compound & case & theory & remark & result \\
\hline
reaction Ru(EtCp)(dmpd)* → Ru(cyclo[C(CH2CH3)CCHCHCH])(dmpd)* + H* on Ru(10-15) precovered with 5.9 CO per nm² & 1.69 nm² cell, dmpd: 2,4-dimethylpentadienyl & harmonic transition-state theory on RPBE//rev-vdW-DF2 & the barrier may be too high, as the path starts above the reactants' lowest state; any barrier to entering the layer is left out; may be too fast, as any rise to the separated fragments isn't counted & log10 of the reactive sticking coefficient at 300 °C, neglecting site blocking by the layer -25.9 \\
decomposition of WO2Cl2* to WO2Cl* + Cl* over silicon-terminated tetragonal WSi2(112) with preadsorbed iodine (5.6 atoms/nm²) & supercell area of 1.24 nm² & harmonic transition-state theory on r2SCAN+rVV10//rev-vdW-DF2 & the same calculation in rev-vdW-DF2 missed its lab check on clean surfaces' barriers; the saddle has no imaginary mode on a rigid slab; the surface itself rearranges; counts from the reactant's rearranged layer; the top may be too high, as its layer is in a higher form than the reactant's; may include a further rebuilding of the surface; may be too fast, as any rise to the separated fragments isn't counted & log10 of the reactive sticking coefficient at 300 °C, neglecting site blocking by the layer 0.0 \\
reaction Cu(P(CH3)3)(acac)* → Cu(CH3C(O)CHC(CH2)O)(P(CH3)3)* + H* on Al-terminated θ-CuAl2(001) precovered with 21.9 Cu per nm² & 1.83 nm² cell, acac: acetylacetonate & harmonic transition-state theory on r2SCAN+rVV10//rev-vdW-DF2 & the same calculation in rev-vdW-DF2 missed its lab check on clean surfaces' barriers; the surface itself rearranges; counts from the reactant's rearranged layer; the top may be too high, as its layer is in a higher form than the reactant's; the layer is metastable; may be too fast, as any rise to the separated fragments isn't counted & log10 of the reactive sticking coefficient at 300 °C 0.0 \\
reaction Ir(C2H4)2(Cp)* → Ir(C2H4)(Cp)* + C2H4* on Ir(211) precovered with 5.5 H per nm² & supercell area of 1.82 nm² & harmonic transition-state theory on RPBE//rev-vdW-DF2 & may be too fast, as any rise to the separated fragments isn't counted & log10 of the reactive sticking coefficient at 300 °C, neglecting site blocking by the layer -6.9 \\
the reaction Rh(Me-amd)(CO)2* → Rh(Me-amd)(CO)* + CO* on Rh(111) precovered with 5.1 C2H5 per nm² & 1.57 nm² cell, Me-amd: N,N'-dimethylacetamidinate & harmonic transition-state theory on r2SCAN+rVV10//rev-vdW-DF2 & the same calculation in rev-vdW-DF2 missed its lab check on clean surfaces' barriers; any barrier to entering the layer is left out; the slab's lower magnetic state isn't used; may be too fast, as any rise to the separated fragments isn't counted & log10 of the reactive sticking coefficient at 300 °C, neglecting site blocking by the layer 0.0 \\
SiH3CH3* → SiH2CH3* + H* elementary reaction on Si-terminated PtSi ((011) facet, axes b < a < c) with an F precoverage of 5.1 per nm² & supercell area of 1.58 nm² & harmonic transition-state theory on RPBE//rev-vdW-DF2 & any barrier to entering the layer is left out & log10 of the reactive sticking coefficient at 300 °C, neglecting site blocking by the layer -11.2 \\
SiH3N(CH3)2* dissociating into SiH2N(CH3)2* and H* on Ru/Si-terminated RuSi (CsCl type) (110) precovered with 6.2 CO per square nanometre & supercell area of 0.97 nm² & harmonic transition-state theory on rev-vdW-DF2 & this method missed its lab check on clean surfaces' barriers; the surface itself rearranges; may be too fast, as any rise to the separated fragments isn't counted & log10 of the reactive sticking coefficient at 300 °C, neglecting site blocking by the layer -0.1 \\
HCOOH* → HCOO* + H* on Mo(110) precovered with 10.7 CO/nm² & supercell area of 1.12 nm² & harmonic transition-state theory on RPBE//rev-vdW-DF2 & any barrier to entering the layer is left out & log10 of the reactive sticking coefficient at 300 °C, neglecting site blocking by the layer -18.4 \\
fragmentation of surface-bound Ta(CH3)3Cl2 into Ta(CH3)2Cl2 and CH3 adsorbates on Si-terminated TaSi2(10-12) after preadsorption of 6.5 × 10¹⁴ I atoms/cm² & supercell area of 1.53 nm² & harmonic transition-state theory on optB88-vdW//rev-vdW-DF2 & the same calculation in rev-vdW-DF2 missed its lab check on clean surfaces' barriers; the surface itself rearranges; the layer rearranges into a higher form than its reference, and a lower one may exist; the search may have missed a lower arrangement of the layer; only an estimate, as no saddle converged; may be too fast, as any rise to the separated fragments isn't counted & log10 of the reactive sticking coefficient at 300 °C, neglecting site blocking by the layer -18.3 \\
Al(CH3)2Cl* → Al(CH3)Cl* + CH3* on Al3Ti(110) with Al termination and a N(CH3)2 precoverage of 3.6 per nm² & supercell area of 1.4 nm² & harmonic transition-state theory on RPBE//rev-vdW-DF2 & the layer rearranges into a higher form than its reference, and a lower one may exist; no saddle, as the path falls straight to the products; may be too fast, as any rise to the separated fragments isn't counted & log10 of the reactive sticking coefficient at 300 °C, neglecting site blocking by the layer -18.1 \\
reaction Ti(N(CH3)2)2Cl2* → Ti(N(CH3)2)Cl2* + N(CH3)2* on Si-terminated C54-TiSi2(111) precovered with 8.8 Cl per nm² & supercell area of 1.36 nm² & harmonic transition-state theory on optB88-vdW//rev-vdW-DF2 & the same calculation in rev-vdW-DF2 missed its lab check on clean surfaces' barriers; the surface itself rearranges; counts from the reactant's rearranged layer; the top may be too high, as its layer is in a higher form than the reactant's; the search may have missed a lower arrangement of the layer; may include a further rebuilding of the surface; DFT didn't follow the whole path; may be too fast, as any rise to the separated fragments isn't counted & log10 of the reactive sticking coefficient at 300 °C, neglecting site blocking by the layer -38.0 \\
reaction NiCp(NO)* → Ni(Cp)* + NO* on Al/Ni-terminated NiAl(110) precovered with 10.7 H per nm² & supercell area of 0.94 nm² & harmonic transition-state theory on RPBE//rev-vdW-DF2 & the barrier may be too high, as the path starts above the reactants' lowest state; the layer rearranges into a higher form than its reference, and a lower one may exist; may be too fast, as any rise to the separated fragments isn't counted & log10 of the reactive sticking coefficient at 300 °C, neglecting site blocking by the layer -11.8 \\
Al(CH3)3* → Al(CH3)2* + CH3* step on a mixed Al/Ir-terminated IrAl(110) slab carrying 7.8 co-adsorbed CH3 per nm² beforehand & supercell area of 1.02 nm² & harmonic transition-state theory on rev-vdW-DF2 & this method missed its lab check on clean surfaces' barriers; the surface itself rearranges; the layer rearranges into a higher form than its reference, and a lower one may exist; getting through the layer probably has a higher barrier; no saddle was found on the path & log10 of the reactive sticking coefficient at 300 °C, neglecting site blocking by the layer -18.7 \\
the reaction SiH3CH3* → CH3* + SiH3* on Si-terminated tetragonal MoSi2(112) precovered with 5.6 I per nm² & 1.24 nm² cell & harmonic transition-state theory on RPBE//rev-vdW-DF2 & the barrier may be far too high, as the path may not begin at the reactant's lowest pose; the surface itself rearranges; the layer rearranges into a higher form than its reference, and a lower one may exist; the search may have missed a lower arrangement of the layer & log10 of the reactive sticking coefficient at 300 °C, neglecting site blocking by the layer -34.7 \\
Co(CO)3(NO)* → Co(CO)2(NO)* + CO* on the Al/Co-terminated CoAl(110) surface with 14.3 preadsorbed Al atoms/nm² & supercell area of 0.91 nm² & harmonic transition-state theory on r2SCAN+rVV10//rev-vdW-DF2 & the same calculation in rev-vdW-DF2 missed its lab check on clean surfaces' barriers; the surface itself rearranges; only an estimate, as no saddle converged; the slab's lower magnetic state isn't used; may be too fast, as any rise to the separated fragments isn't counted & log10 of the reactive sticking coefficient at 300 °C 0.0 \\
the reaction Ni(CH2CHCH2)(Cp)* → Ni(CH2CHCH)(Cp)* + H* on Ni/Si-terminated NiSi(111) precovered with 4.3 I per nm² & 1.16 nm² cell & harmonic transition-state theory on r2SCAN+rVV10//rev-vdW-DF2 & the same calculation in rev-vdW-DF2 missed its lab check on clean surfaces' barriers; the layer rearranges into a higher form than its reference, and a lower one may exist; any barrier to entering the layer is left out; may be too fast, as any rise to the separated fragments isn't counted & log10 of the reactive sticking coefficient at 300 °C, neglecting site blocking by the layer -5.3 \\